Computed values

r²SCAN gives LaRu2 on AlSb(110) an interface energy of -0.53 J/m².